DFT results

Within PBEsol, the (100) surface of RuO2 [P42/mnm] (11.2 Å film) is found to have an average DOS within approximately ±0.2 eV of the Fermi level of 0.588 states/eV per atom.

A (100)-cut slab of MgNi₂Si₂ (thickness ≈ 11 Å, indices referred to the ordered cell, In substituted for the outermost Mg) was studied in PBEsol, where its average DOS within approximately ±0.2 eV of the Fermi level equals 0.448 states/eV per atom.

Within HSE06, tetragonal PdFeOTe [No. 129] is found to have an average DOS within approximately ±0.2 eV of the Fermi level of 0.362 states/eV per atom, a spin polarization near the Fermi level of -15.70 % and a maximum local spin moment of 3.713 μ_B.

rhombohedral Sc₂SiTe [No. 166] was studied in r2SCAN, where its average DOS within approximately ±0.2 eV of the Fermi level equals 0.155 states/eV per atom and its ⟨vF⟩ equals 5.707 10⁵ m/s.